Computed values

Compound; Space group; System; Theory; Remark; Result
a free-standing (011) film of 8 cation layers cut from monoclinic (P21/c) HfO2; -; with 1 NH3 taken up on each face per 37 Å² cell; r2SCAN+rVV10; "not checked against measurements; sensitive to the arrangement of H; the k-mesh can miss a band edge"; "ionisation energy (mean of both faces) 6.05 eV; electron affinity (mean of both faces) 1.48 eV; calculated band gap (counting any surface states) 4.57 eV"
a-ZrSiO₄; -; reaction Zr-O + H2O → Zr-OH + H-O of one molecule with one Zr-O bond, after reaction at one 2.09 Å bond chosen for a low-lying TS, a site with 5 O neighbors on the attacked Zr and 3 Zr on the leaving O, at 98° and 149° to the bond; r2SCAN+rVV10; "a learned potential made the glass; other bonds change too; the attacked bond doesn't fully break"; "distance from the attacked Zr to the leaving O 2.27 Å; distance from the attacked Zr to the molecule's O 2.27 Å; distance from the molecule's O to the transferred H 1.96 Å; distance from the leaving O to the transferred H 0.98 Å"
methylated amorphous SiO2 (a model of SiOCH), with 2.8 Si-CH3 and 1.4 OH per nm²; -; reaction O-H* + Ge2H6 → O-GeH2(GeH3)* + H2, 1.45 nm² cell, gas at 10 Pa; transition-state theory on rev-vdW-DF2//r2SCAN+rVV10; "not checked against measurements; one patch of a glass that a learned potential made; the slab may have a lower form"; log10 of the rate constant of desorption of the gaseous product in s⁻¹ (250 °C) 13.0
bare (100) face of TiC vs. amorphous SiO₂ with 4.1 OH per nm²; -; "initial uptake of MoCl5 after the inhibitor (dimethylamino)trimethylsilane (100 Pa; a full layer wherever it stays), under 10 Pa of precursor"; transition-state theory on optB88-vdW//r2SCAN+rVV10 (no better than guessing on published processes); "r2SCAN+rVV10 missed its lab check on sticking probabilities; first steps on ideal surfaces, not a film's selectivity; one patch of a glass that a learned potential made; the slab has a lower form; this approach missed its lab check on selectivity"; log10 of the uptake rate on TiC(100) over that on SiO2 (250 °C) 13.7
Si–O bond scission in aqueous Si(OH)₃-OSiH₃, a molecular model of SiO₂, by H2O with the aid of NH₃; -; with 3 extra explicit water molecules and 1 M etchant, via an associative route; LC-ωPBE-D3(BJ)/SMD//B3LYP-D4; "this method missed its lab check; the change with temperature is unreliable"; log10 of the Eyring rate per bond in s⁻¹ (80 °C, 1 mol/L of etchant) 1.5
beta-Si3N4; P63/m; interstitial C, charge -1, spin 1/2, about Cs symmetry, nucleus: C with 1 N at 1.47 Å and 3 Si at 1.84 to 1.85 Å, part of the defect, 1.47 Å from the atom with the most spin; DD-PBE0 on HSE06 geometries; -; "isotropic ¹³C hyperfine coupling a -19.7 MHz; axial ¹³C hyperfine coupling b (A∥ = a + 2b) -2.60 MHz; net spin on the atom (in its Voronoi cell) 0.028 electrons"
a-InGaZnO (In:Ga:Zn = 4:1:1); -; O atom (bonded to 4 In at 2.08 to 2.52 Å), quenched structure 2, no defects; r2SCAN; "such values missed their lab check; a learned potential made the glass"; "quadrupole coupling C_Q of ¹⁷O 3.14 MHz; field-gradient asymmetry η 0.41"
(10-14) twin boundary in corundum Al2O3; -; -; HSE06; "from thin grains and few k-points, so it can be tenths of an eV off; the two grains' band edges are offset, which narrows the gap"; "calculated band gap 7.04 eV; highest occupied level relative to the bulk valence band maximum 0.10 eV; lowest empty level relative to the bulk conduction band minimum -0.78 eV"
amorphous InGaZnO₄; -; "O atom (bonded to 1 In, 1 Ga and 2 Zn; 2.58 Å from the defect) at an O vacancy holding one H (charge -1; as H on metal; the missing O was bonded to 1 In, 1 Ga and 2 Zn; nearest metals Ga at 2.0 Å, In at 2.1 Å, Zn at 2.3 Å, Zn at 2.4 Å and In at 3.6 Å)"; r2SCAN; "not checked against measurements; a learned potential made the glass; it may ionize in a larger cell; metals trap two of the electrons, and in HSE06 such forms are almost never as stable as charge +1; without the cell's charged background, about 0.2 eV higher per unit of positive charge; with the core hole its sign may differ"; "initial-state O 1s binding-energy shift (relative to its element's mean in the defect-free film) 0.45 eV; initial-state O 1s binding-energy shift (relative to the same atom without the defect) 0.10 eV"
the reaction (MeCp)* → cyclo[C(CH2)CHCHCHCH]* + H* on Si-terminated PtSi(011) (axes b < a < c); -; -; optB88-vdW//rev-vdW-DF2; not checked against measurements; reaction energy (each species adsorbed separately) -0.75 eV
CH₃NCH₂* → CH₃NCH* + H* on the Mo/Si-terminated (110) surface of tetragonal MoSi₂; -; -; RPBE//rev-vdW-DF2; not checked against measurements; reaction energy (each species adsorbed separately) -0.05 eV
gas-phase electron-impact dissociative ionization GeFCl₃ + e⁻ → Cl⁺ + GeFCl₂ + 2e⁻; -; -; B2GP-PLYP-D3(BJ)//ωB97X-D3(BJ); not checked against measurements; thermochemical threshold energy at 0 K 16.72 eV
the gas-phase dissociation SiF3(acac)⁻ → SiF3⁻ + acac; -; acac: acetylacetonato; ωB97M-V//ωB97X-D3(BJ); not checked against measurements; dissociation energy at 0 K 3.46 eV
gas-phase dissociative ionization e⁻ + CoCp(CO)(N2) → CoCp(CO) + N2⁺ + 2 e⁻; -; -; B2GP-PLYP-D3(BJ)//ωB97X-D3(BJ); "not checked against measurements; a ground state's spin is unsure"; thermochemical threshold energy at 0 K 16.66 eV
w-aluminum nitride; -; vanadium-on-aluminum substitution, neutral charge state, spin moment 2 μB, defect density 1×10²⁰ cm⁻³, within the RTA at 300 K; PBEsol (partly with r2SCAN force constants) + T-matrix and Boltzmann transport; "the same calculation in r2SCAN missed its lab check; leaves out scattering by the defect's spin or reorientation"; "phonon frequency (below which 50% of the heat is carried) 3.6 THz; phonon mean free path (below which 50% of the heat is carried) 300 nm"
Si–Si bond oxidation by H₂O₂ in the presence of HF in water (Si(SiH₃)₂(OH)-SiH₃ cluster model of Si); -; 3 further explicit waters, etchant at 1 mol/L, its parts already together, an alternative to the lowest path found, multistep oxidation; r2SCAN-D4/SMD//B3LYP-D4; this method missed its lab check; Gibbs energy barrier at 25 °C (largest rise from the reactants or any minimum reached first) 67.0 kJ/mol
D022 NbNi₃; -; r2SCAN-relaxed structure; LAK + Boltzmann transport with a constant mean free path; the same calculation in r2SCAN missed its lab check; "apparent carrier density from the size of the mean Hall coefficient at 295 K 6.45 ×10²² cm⁻³; Hall mobility at 295 K per nm of mean free path 0.722 cm²/(V s)"
C; Fd-3m; ordered alloy with Ga on 1 of 16 C sites, neutral C15Ga cell of symmetry F-43m, in shear on (111) along [11-2], other stresses relaxed; RPBE; "not checked against measurements; earlier instabilities weren't tested"; "ideal shear strength (first peak of the true stress) 47.6 GPa; engineering shear strain at the peak stress 22.4 %; change in the ideal shear strength from the pure host's -46.7 %"
LaOsGe₃; I4mm; r2SCAN-relaxed structure; r2SCAN + Boltzmann transport with a constant relaxation time; this method missed its lab check on Hall coefficients for a constant mean free path; "ordinary weak-field Hall coefficient at 295 K (negative if electron-like) (field along a) 3.54 ×10⁻¹⁰ m³/C; ordinary weak-field Hall coefficient at 295 K (negative if electron-like) (field along c) 4.50 ×10⁻¹⁰ m³/C; ordinary weak-field Hall coefficient at 295 K (negative if electron-like) (averaged over directions) 3.86 ×10⁻¹⁰ m³/C"
the reaction BH3* → BH2* + H* on Mo(110) precovered with 2.9 (CH3)3CN per nm²; -; 1.75 nm² cell; r2SCAN+rVV10//rev-vdW-DF2; "the same calculation in rev-vdW-DF2 missed its lab check on clean surfaces' barriers; the barrier may be too high, as the path starts above the reactants' lowest state"; "activation barrier from the adsorbed reactant 0.45 eV; reverse activation barrier from the separately adsorbed products 0.79 eV"
In-doped polar orthorhombic HfO₂ (Pca2₁) with In on 6.25% of cation sites and charge-compensating vacancies on 1.56% of O sites; -; no applied stress, Hf₃₀In₂O₆₃ quasirandom supercell (one configuration), homogeneous reversal via polar-spacer layer interchange; LDA; "not checked against measurements; another path to the same state is lower"; switching barrier 135.6 meV per formula unit
[GaF₃(H₂O)₃] in aqueous solution; -; octahedral structure, 2S + 1 = 1; B3LYP-D4/C-PCM with no outer waters; -; "bond length from Ga to F 1.855 Å; shortest bond length from Ga to water 2.079 Å; longest bond length from Ga to water 2.132 Å"
gaseous WF5(NHMe); -; name: pentafluoro(methylamido)tungsten; ωB97X-D3(BJ); -; "Hirshfeld charge on the W atom 0.91 e; least positive Hirshfeld charge on one F atom -0.21 e; most positive Hirshfeld charge on one F atom -0.15 e; Hirshfeld charge on the methylamido ligand 0.04 e"
Σ27 (115)[1-10] symmetric tilt grain boundary in rock-salt TiC; -; -; PBEsol; not checked against measurements; work of separation 3.32 J/m²